Calculated properties

Crystal & Case & Method & Remark & Nuclear quadrupole interaction constant C_Q(¹¹⁵In) [MHz] & Quadrupolar asymmetry \\
\hline
amorphous InGaZnO4 (cooled at 270 K/ps) & In atom (bonded to 6 O at 2.11 to 2.28 Å), defect-free, quenched sample 8 & r²SCAN & such values missed their lab check, which had only other elements; a learned potential made the glass & -180 & 0.76 \\
non-crystalline In–Ga–Zn oxide with [In]:[Ga]:[Zn] = 2:1:1 & In atom (bonded to 5 O; to 6 O without the defect; 2.68 Å from the defect) at interstitial H (charge -1; as a hydroxyl; nearest metals In at 2.7 Å, In at 2.8 Å, In at 2.9 Å, Ga at 2.9 Å and Ga at 2.9 Å) & r²SCAN & such values missed their lab check, which had only other elements; a learned potential made the glass; metals trap two of the electrons, and in HSE06 such forms are almost never as stable as charge +1; includes a lasting rearrangement of the glass & -350 & 0.39 \\